{"compound": "K₂AcPuTe₄ (potassium actinium plutonium telluride)", "space_group": "P2/m, #10", "method": "r²SCAN+rVV10", "net magnetization [μB per atom]": 0.00}
{"compound": "MgMn3Rh4", "space_group": "Pmmm", "method": "r2SCAN meta-GGA", "net magnetization [μB per atom]": 0.00}
{"compound": "Sr2RuTaO6", "space_group": "Fm-3m", "method": "r2SCAN meta-GGA", "net magnetization [μB per atom]": 0.10}
{"compound": "Na₃Mg₂MoO₆ (sodium magnesium molybdenum oxide)", "space_group": "C2/m, #12", "method": "r²SCAN+U", "net magnetization [μB per atom]": 0.00}
{"compound": "RbPuRuO6", "space_group": "Imma", "method": "r²SCAN+U", "net magnetization [μB per atom]": 0.22}
{"compound": "ordered Zr₀.₅Ti₀.₅", "space_group": "Amm2, #38", "method": "r2SCAN meta-GGA", "net magnetization [μB per atom]": 0.00}
{"compound": "KCrF3", "space_group": "C2/m", "method": "r²SCAN+U", "net magnetization [μB per atom]": 0.00}
{"compound": "Mn₃Fe₂Cr(PO₄)₆", "space_group": "P1, #1", "method": "r²SCAN+U", "net magnetization [μB per atom]": 0.36}
{"compound": "V-Mo-Rh compound V₅MoRh₂", "space_group": "Amm2, #38", "method": "r2SCAN meta-GGA", "net magnetization [μB per atom]": 0.12}
{"compound": "Co₂AlO₄ (cobalt aluminum oxide)", "space_group": "Imma, #74", "method": "r²SCAN+U", "net magnetization [μB per atom]": 0.00}
{"compound": "KAg₂VCl₆ (potassium silver vanadium chloride)", "space_group": "R3, #146", "method": "r²SCAN+U+rVV10", "net magnetization [μB per atom]": 0.20}
{"compound": "SrCuMg(PO₄)₂", "space_group": "P1̄, #2", "method": "r2SCAN meta-GGA", "net magnetization [μB per atom]": 0.00}
{"compound": "AmAgZnP2", "space_group": "P3m1", "method": "r2SCAN meta-GGA", "net magnetization [μB per atom]": 1.21}
{"compound": "Tl₂BaNp₃O₁₂ (thallium barium neptunium oxide)", "space_group": "R3̄m, #166", "method": "r2SCAN meta-GGA", "net magnetization [μB per atom]": 0.06}
{"compound": "KNi₂O₄ (potassium nickel oxide)", "space_group": "P1̄, #2", "method": "r²SCAN+U", "net magnetization [μB per atom]": 0.00}
{"compound": "KCuAsCl₆", "space_group": "C2, #5", "method": "r²SCAN+rVV10", "net magnetization [μB per atom]": 0.00}
{"compound": "Nb-W-Mn compound Nb₂WMn", "space_group": "Fm3̄m, #225", "method": "r2SCAN meta-GGA", "net magnetization [μB per atom]": 0.00}
{"compound": "KPuO₂ (potassium plutonium oxide)", "space_group": "R3̄m, #166", "method": "r2SCAN meta-GGA", "net magnetization [μB per atom]": 1.25}
{"compound": "La₃AlTiS₇ (lanthanum aluminum titanium sulfide)", "space_group": "P6₃, #173", "method": "r2SCAN meta-GGA", "net magnetization [μB per atom]": 0.17}
{"compound": "La-Zn-Sn compound La₄Zn₃Sn", "space_group": "R3̄m, #166", "method": "r2SCAN meta-GGA", "net magnetization [μB per atom]": 0.00}
{"compound": "Fe₃Ge₂ (iron germanide)", "space_group": "P6̄m2, #187", "method": "r2SCAN meta-GGA", "net magnetization [μB per atom]": 1.40, "observed": "Fe1.5Ge (alloy, Ni2In type, P63/mmc): saturation moment per atom 0.84 μB"}
{"compound": "Sc-Fe-Co compound Sc₃Fe₇Co₂", "space_group": "R3̄m, #166", "method": "r2SCAN meta-GGA", "net magnetization [μB per atom]": 1.47}
{"compound": "Ra₂Cu₂PuSe₅ (radium copper plutonium selenide)", "space_group": "C2/m, #12", "method": "r²SCAN+rVV10", "net magnetization [μB per atom]": 0.00}
{"compound": "Ti-Ag-Zn compound Ti₄AgZn₅", "space_group": "P4/mmm, #123", "method": "r2SCAN meta-GGA", "net magnetization [μB per atom]": 0.00}
{"compound": "CaScPuO₆ (calcium scandium plutonium oxide)", "space_group": "P3̄1c, #163", "method": "r²SCAN+U", "net magnetization [μB per atom]": 0.11}
{"compound": "Sc4RhZn", "space_group": "F-43m", "method": "r2SCAN meta-GGA", "net magnetization [μB per atom]": 0.00}
{"compound": "Ba₈Ga₂Ge (barium gallium germanide)", "space_group": "C2/m, #12", "method": "r2SCAN meta-GGA", "net magnetization [μB per atom]": 0.17}
{"compound": "CeFe2Br8", "space_group": "C2/m", "method": "r²SCAN+U+rVV10", "net magnetization [μB per atom]": 0.00}
{"compound": "CuZn₁₁Mo₁₂O₄₈ (copper zinc molybdenum oxide)", "space_group": "P1, #1", "method": "r²SCAN+U", "net magnetization [μB per atom]": 0.01}
{"compound": "MnRh4AuGa2", "space_group": "P4/mmm", "method": "r2SCAN meta-GGA", "net magnetization [μB per atom]": 0.68}
{"compound": "La-Ag-Sn compound La₃AgSn₂", "space_group": "Pnma, #62", "method": "r2SCAN meta-GGA", "net magnetization [μB per atom]": 0.32}
{"compound": "Na₂CuFeO₄ (sodium copper iron oxide)", "space_group": "P2/m, #10", "method": "r²SCAN+U", "net magnetization [μB per atom]": 0.00}